First-principles data

CuAu-ordered Ga$_{0.5}$Al$_{0.5}$N (space group P$\bar{4}$m2, no. 115), temperature: 300
functional: Boltzmann equation in r²SCAN
avg. lattice thermal conductivity (LTC) at 300 K with the r2SCAN meta-GGA: 145.1 W m-1 K-1
lattice thermal conductivity along the least conductive direction at 300 K (BTE, r2SCAN): 118.53 W m-1 K-1
lattice thermal conductivity anisotropy ratio κ$_{max}$/κ$_{min}$ at 300 K (BTE, r2SCAN): 1.34
r2SCAN Boltzmann-equation mean phonon linewidth relative to frequency at 300 K: 0.30 %
relative coherence contribution to the lattice thermal conductivity at 300 K (BTE, r2SCAN): 0.00 %

X1-neodymium monosilicate
functional: DFT (r2SCAN)
K$_{0}$: 114 GPa

K$_{2}$NaWF$_{6}$ (space group Fm$\bar{3}$m, no. 225)
functional: r²SCAN+U
G: 20 GPa
Young's modulus of elasticity: 54 GPa

LuTi2B4C (space group R-3m)
functional: DFT (r2SCAN)
G: 220 GPa
Young's modulus of elasticity: 498 GPa

orthorhombic gallium(III) selenide
functional: hybrid DFT (HSE06)
theoretical bandgap: 1.48 eV
observed: Ga2Se3 (β, Cc): band gap = 1.96 eV (300 K, indirect, electroabsorption)

alumotantite (aluminum tantalate)
functional: DFT (r2SCAN)
highest Γ-point phonon frequency without LO–TO splitting: 870 cm^-1
Raman efficiency of the most intense line between 120 and 400 cm⁻¹: 11.7 10⁻⁹ per cm and steradian
integrated intensity of the strongest Raman peak between 120 and 400 cm⁻¹ relative to the whole spectrum: 2 %
total Raman scattering efficiency in the 120–400 cm⁻¹ range (excluding LO modes): 67.6 10⁻⁹ per cm and steradian

Zn$_{2}$Al$_{2}$SnAs$_{4}$Se (space group I$\bar{4}$m2, no. 119), (001)-oriented surface
functional: DFT (r2SCAN)
surface energy σ: 0.58 J m⁻²

CdI2-type hafnium disulfide
functional: HSE06+D3
formation energy: -1.77 eV/atom

ordered Ge$_{0.5}$Si$_{0.5}$B$_{19}$As$_{19}$ (space group P3, no. 143), (0001)-oriented surface
functional: DFT (r2SCAN)
remark: may be polar
surface energy σ: 2.09 J m⁻²

Ta$_{3}$Al (space group Pm$\bar{3}$n, no. 223)
functional: DFT (r2SCAN)
ρ$_{calc}$: 13.61 g/cm3
decomposition energy (negative if stable): 76 meV per atom
energy of cohesion: 7.02 eV/atom
N(E$_{F}$): 1.35 per eV per atom

BaTa$_{2}$Se$_{4}$ (space group Pbcm, no. 57), temperature: 600, bands: hse06, carriers: holes, doping: 19
functional: AMSET without the carriers' screening of phonons (r²SCAN's bands fitted to HSE06's, with spin-orbit coupling)
AMSET hole drift mobility at T = 600 K: 50 cm²/(V s)
AMSET hole mobility along the second-best axis at 600 K: 73 cm²/(V s)
POP share of the total hole scattering rate at 600 K (pure crystal): 97 %
Fröhlich scattering rate for holes in the pristine material at 600 K: 76.8 per ps
μ$_{h}$ (p = 10¹⁹ cm⁻³, 600 K, AMSET): 43 cm²/(V s)
electrical conductivity σ computed with AMSET for 10¹⁹ cm⁻³ hole doping at 600 K: 69 S/cm

K$_{2}$PtH$_{4}$ (space group P4/mmm, no. 123)
functional: GW (G0W0@r²SCAN)
theoretical bandgap: 3.29 eV

Lu4HfTi3O14 (space group Cc)
functional: r²SCAN+U
K$_{0}$: 163 GPa

RhO2 (space group Pbcn)
functional: r²SCAN+rVV10
largest local moment: 0.44 μ_B
μ_0M_s: 0.38 T
magnitude of the spin polarization at the Fermi level: 53 %
E(lowest non-FM order) − E(FM): 33 meV per magnetic atom

ZnAl$_{4}$As$_{4}$Se (space group R3m, no. 160), temperature: 300
functional: hybrid DFT (HSE06)
BTE-calculated κ$_{latt}$ in the direction of easiest heat flow at 300 K (DFT-HSE06): 27.20 W m-1 K-1
average isotopically pure lattice thermal conductivity at 300 K (BTE, HSE06): 23.73 W m-1 K-1
four-phonon scattering rate normalized to the total rate for heat-carrying phonons at 300 K (BTE at the HSE06 level): 11.6 %
cutoff MFP giving half of the total lattice thermal conductivity at 300 K by the BTE with the HSE06 hybrid functional: 114.7 nm
BTE-calculated a-axis lattice thermal conductivity κ$_{L}$ at T = 300 K at the HSE06 level: 27.20 W m-1 K-1
lattice thermal conductivity along the b axis at 300 K from the Boltzmann transport equation with HSE06: 27.20 W m-1 K-1

Pt2TiO6 (space group P42/mnm), pair: Pt Ti
functional: PET-MAD, in a cluster expansion on structures that the potential relaxed and DFT didn't
remark: not scaled to DFT
antisite defect fraction x$_{AS}$(1000 K) from a DFT-scaled MLFF cluster expansion: 66.7 %
energy of ordering from an MLFF-trained cluster expansion scaled to density functional theory: 5 meV per atom

ZrSiS (space group P4/nmm), spin-orbit: if heavy
functional: phonons alone in r²SCAN, at 300 K
r2SCAN electron-phonon resistivity at 300 K, SOC-corrected where applicable: 19.34 μΩ-cm
conduction-electron mean free path at 300 K calculated with r2SCAN plus any correction for spin-orbit interaction: 26.7 nm

majindeite (Mg$_{2}$Mo$_{3}$O$_{8}$), (10$\bar{1}$3)-oriented surface
functional: r²SCAN+U
remark: may be polar
surface energy σ: 1.45 J m⁻²

SrZnGaSi$_{5}$As$_{2}$ (space group P3m1, no. 156)
functional: DFT (r2SCAN)
theoretical bandgap: 0.00 eV

Al4BiSb3 (space group R3m)
functional: DFT (r2SCAN)
magnetic moment: 0.00 μB/atom

Ga$_{8}$Sn$_{3}$Te$_{17}$ (space group P4, no. 75)
functional: hybrid DFT (HSE06)
theoretical bandgap: 1.47 eV

Ag$_{2}$ScInS$_{4}$ (space group Imma, no. 74)
functional: hybrid DFT (HSE06)
theoretical minimum direct band gap: 0.99 eV
ρ$_{calc}$: 5.29 g/cm3
decomposition energy (negative if stable): 85 meV per atom

LiTaO$_{2}$ (space group P6$_{3}$/mmc, no. 194), temperature: 300, grain: 20
functional: hybrid DFT (HSE06)
BTE-calculated κ$_{latt}$ in the direction of easiest heat flow at 300 K (DFT-HSE06): 32.05 W m-1 K-1
average isotopically pure lattice thermal conductivity at 300 K (BTE, HSE06): 23.45 W m-1 K-1
four-phonon scattering rate normalized to the total rate for heat-carrying phonons at 300 K (BTE at the HSE06 level): 11.7 %
cutoff MFP giving half of the total lattice thermal conductivity at 300 K by the BTE with the HSE06 hybrid functional: 35.9 nm
BTE-calculated a-axis lattice thermal conductivity κ$_{L}$ at T = 300 K at the HSE06 level: 32.05 W m-1 K-1
lattice thermal conductivity along the b axis at 300 K from the Boltzmann transport equation with HSE06: 32.05 W m-1 K-1

Ba$_{3}$ZrS$_{5}$ (space group P4/mmm, no. 123)
functional: r²SCAN+rVV10
G: 30 GPa
Young's modulus of elasticity: 77 GPa